According to TASK on r²SCAN geometries, GaAlAs₂:Se (P-4m2, [Se] = 6.8×10²⁰ cm⁻³, 3.12% of As sites) (ordered alloy, periodic array of neutral dopants, at the undoped r2SCAN lattice, no spin-orbit coupling) (remark: the same calculation in HSE06 missed its lab check) has an optical effective mass (undoped host with as many electrons in rigid bands) of 0.337 m_e and a unscreened plasma energy (undoped host with as many electrons in rigid bands) of 1.67 eV. At the r²SCAN on r²SCAN+rVV10 geometries level, MoTe₂ (2H polytype, P63/mmc) containing 4.1×10²⁰ Br atoms per cm³ on 1.56% of its Te lattice sites (bulk layered crystal, periodic array of neutral dopants, at the undoped r2SCAN+rVV10 lattice, site symmetry 3m, no spin-orbit coupling) (remark: the same calculation in HSE06 missed its lab check; another form is close in energy, and other methods may prefer it) shows an optical effective mass (undoped host with as many electrons in rigid bands) of 0.586 m_e and a unscreened plasma energy (undoped host with as many electrons in rigid bands) of 0.977 eV. At the TASK on r²SCAN geometries level, GaAlAs₂:C (P-4m2, [C] = 6.8×10²⁰ cm⁻³, 3.12% of As sites) (ordered alloy, periodic array of neutral dopants, at the undoped r2SCAN lattice, no spin-orbit coupling) (remark: the same calculation in HSE06 missed its lab check) shows an optical effective mass (undoped host with as many holes in rigid bands) of 0.479 m_e and a unscreened plasma energy (undoped host with as many holes in rigid bands) of 1.40 eV. At the LAK on r²SCAN geometries level, cubic SiC (3C, F-43m) with 3.12% of the silicon atoms replaced by selenium (1.5×10²¹ cm⁻³) (periodic array of neutral dopants, at the undoped r2SCAN lattice, site symmetry -43m, no spin-orbit coupling) (remark: the same calculation in HSE06 missed its lab check; another form is close in energy, and other methods may prefer it) shows an optical effective mass (undoped host with as many electrons in rigid bands) of 0.419 m_e and a unscreened plasma energy (undoped host with as many electrons in rigid bands) of 3.15 eV. At the HSE06 on r²SCAN+rVV10 geometries level, substitutionally doped 2H-WSe₂ (P63/mmc, Br on Se, site fraction 6.25%, N_Br = 2.0×10²¹ cm⁻³) (bulk layered crystal, periodic array of neutral dopants, at the undoped r2SCAN+rVV10 lattice, no spin-orbit coupling) (remark: this method missed its lab check; the sampled k-points may miss some valleys) shows an optical effective mass (undoped host with as many electrons in jellium) of 0.568 m_e and a unscreened plasma energy (undoped host with as many electrons in jellium) of 2.21 eV. According to r²SCAN on r²SCAN+rVV10 geometries, WSe₂ (2H polytype, P63/mmc) containing 6.7×10²⁰ V atoms per cm³ on 4.17% of its W lattice sites (bulk layered crystal, periodic array of neutral dopants, at the undoped r2SCAN+rVV10 lattice, no spin-orbit coupling) (remark: the same calculation in HSE06 missed its lab check; the sampled k-points may miss some valleys) has an optical effective mass (undoped host with as many holes in jellium) of 0.860 m_e and a unscreened plasma energy (undoped host with as many holes in jellium) of 1.04 eV. At the r2SCAN meta-GGA level, F-43m GaP containing 3.9×10²⁰ cm⁻³ of Si_Ga defects (1.56% of Ga sites) (periodic array of neutral dopants, at the undoped r2SCAN lattice, no spin-orbit coupling) (remark: the same calculation in HSE06 missed its lab check) shows an optical effective mass (undoped host with as many electrons in rigid bands) of 0.396 m_e and a unscreened plasma energy (undoped host with as many electrons in rigid bands) of 1.16 eV. At the r2SCAN meta-GGA level, InAlP₂:Si (P-4m2, [Si] = 3.4×10²⁰ cm⁻³, 3.12% of Al sites) (ordered alloy, periodic array of neutral dopants, at the undoped r2SCAN lattice, no spin-orbit coupling) (remark: the same calculation in HSE06 missed its lab check; the sampled k-points may miss some valleys) shows an optical effective mass (undoped host with as many electrons in jellium) of 0.427 m_e and a unscreened plasma energy (undoped host with as many electrons in jellium) of 1.05 eV. At the r2SCAN meta-GGA level, tungsten-doped c-SrTiO₃ (Pm-3m) (W on 6.25% of Ti sites, 1.0×10²¹ W atoms per cm³) (periodic array of neutral dopants, at the undoped r2SCAN lattice, no spin-orbit coupling) (remark: the same calculation in HSE06 missed its lab check) shows an optical effective mass (undoped host with as many electrons in rigid bands) of 0.783 m_e and a unscreened plasma energy (undoped host with as many electrons in rigid bands) of 1.92 eV. According to HSE06 on r²SCAN geometries, cubic BN (F-43m) with Sn on 3.12% of the B sites (2.7×10²¹ cm⁻³) (periodic array of neutral dopants, at the undoped r2SCAN lattice, no spin-orbit coupling) (remark: this method missed its lab check) has an optical effective mass (undoped host with as many electrons in rigid bands) of 0.431 m_e and a unscreened plasma energy (undoped host with as many electrons in rigid bands) of 2.92 eV. According to r2SCAN meta-GGA, F-43m GaP containing 7.7×10²⁰ cm⁻³ of Sn_Ga defects (3.12% of Ga sites) (periodic array of neutral dopants, at the undoped r2SCAN lattice, no spin-orbit coupling) (remark: the same calculation in HSE06 missed its lab check) has an optical effective mass (undoped host with as many electrons in rigid bands) of 0.420 m_e and a unscreened plasma energy (undoped host with as many electrons in rigid bands) of 1.59 eV. At the LAK on r²SCAN+rVV10 geometries level, WS₂ (2H polytype, P63/mmc) containing 5.7×10²⁰ V atoms per cm³ on 3.12% of its W lattice sites (bulk layered crystal, periodic array of neutral dopants, at the undoped r2SCAN+rVV10 lattice, no spin-orbit coupling) (remark: the same calculation in HSE06 missed its lab check) shows an optical effective mass (undoped host with as many holes in rigid bands) of 0.744 m_e and a unscreened plasma energy (undoped host with as many holes in rigid bands) of 1.03 eV. At the LAK on r²SCAN geometries level, Si₃Ge:Bi (P-4m2, [Bi] = 3.8×10²⁰ cm⁻³, 1.04% of Si sites) (ordered alloy, periodic array of neutral dopants, site beside 2 Si and 2 Ge, at the undoped r2SCAN lattice, site symmetry mm2, no spin-orbit coupling) (remark: the same calculation in HSE06 missed its lab check; another form is close in energy, and other methods may prefer it) shows an optical effective mass (undoped host with as many electrons in rigid bands) of 0.440 m_e and a unscreened plasma energy (undoped host with as many electrons in rigid bands) of 1.09 eV. According to TASK on r²SCAN+rVV10 geometries, substitutionally doped 2H-WS₂ (P63/mmc, I on S, site fraction 6.25%, N_I = 2.3×10²¹ cm⁻³) (bulk layered crystal, periodic array of neutral dopants, at the undoped r2SCAN+rVV10 lattice, no spin-orbit coupling) (remark: the same calculation in HSE06 missed its lab check; the sampled k-points may miss some valleys) has an optical effective mass (undoped host with as many electrons in jellium) of 0.634 m_e and a unscreened plasma energy (undoped host with as many electrons in jellium) of 2.24 eV. According to TASK on r²SCAN+rVV10 geometries, WS₂ (2H polytype, P63/mmc) containing 3.7×10²⁰ Sb atoms per cm³ on 1% of its S lattice sites (bulk layered crystal, periodic array of neutral dopants, at the undoped r2SCAN+rVV10 lattice, no spin-orbit coupling) (remark: the same calculation in HSE06 missed its lab check) has an optical effective mass (undoped host with as many holes in rigid bands) of 0.686 m_e and a unscreened plasma energy (undoped host with as many holes in rigid bands) of 0.860 eV. At the LAK on r²SCAN+rVV10 geometries level, 2H-MoSe2 (P63/mmc) with Zr on 4.17% of the Mo sites (6.7×10²⁰ cm⁻³) (bulk layered crystal, periodic array of neutral dopants, at the undoped r2SCAN+rVV10 lattice, no spin-orbit coupling) (remark: the same calculation in HSE06 missed its lab check; the sampled k-points may miss some valleys) shows an optical effective mass (undoped host with as many holes in jellium) of 0.993 m_e and a unscreened plasma energy (undoped host with as many holes in jellium) of 1.37 eV. According to r2SCAN meta-GGA, InAlP₂ (P-4m2) with 6.25% C substitution for P (1.4×10²¹ cm⁻³) (ordered alloy, periodic array of neutral dopants, at the undoped r2SCAN lattice, no spin-orbit coupling) (remark: the same calculation in HSE06 missed its lab check) has an optical effective mass (undoped host with as many holes in rigid bands) of 0.694 m_e and a unscreened plasma energy (undoped host with as many holes in rigid bands) of 1.64 eV. At the LAK on r²SCAN geometries level, AlP (F-43m) with 6.25% of the Al atoms replaced by Si (1.5×10²¹ cm⁻³) (periodic array of neutral dopants, at the undoped r2SCAN lattice, no spin-orbit coupling) (remark: the same calculation in HSE06 missed its lab check) shows an optical effective mass (undoped host with as many electrons in rigid bands) of 0.484 m_e and a unscreened plasma energy (undoped host with as many electrons in rigid bands) of 2.08 eV. At the TASK on r²SCAN geometries level, F-43m AlAs containing 6.8×10²⁰ cm⁻³ of Si_Al defects (3.12% of Al sites) (periodic array of neutral dopants, at the undoped r2SCAN lattice, no spin-orbit coupling) (remark: the same calculation in HSE06 missed its lab check) shows an optical effective mass (undoped host with as many electrons in rigid bands) of 0.388 m_e and a unscreened plasma energy (undoped host with as many electrons in rigid bands) of 1.56 eV. According to LAK on r²SCAN geometries, F-43m BAs containing 5.7×10²⁰ cm⁻³ of S_As defects (1.56% of As sites) (periodic array of neutral dopants, at the undoped r2SCAN lattice, no spin-orbit coupling) (remark: the same calculation in HSE06 missed its lab check) has an optical effective mass (undoped host with as many electrons in rigid bands) of 0.335 m_e and a unscreened plasma energy (undoped host with as many electrons in rigid bands) of 1.53 eV. At the HSE06 on r²SCAN geometries level, InAlP2 (P-4m2) with Te on 3.12% of the P sites (6.8×10²⁰ cm⁻³) (ordered alloy, periodic array of neutral dopants, at the undoped r2SCAN lattice, no spin-orbit coupling) (remark: this method missed its lab check; the sampled k-points may miss some valleys) shows an optical effective mass (undoped host with as many electrons in jellium) of 0.415 m_e and a unscreened plasma energy (undoped host with as many electrons in jellium) of 1.50 eV.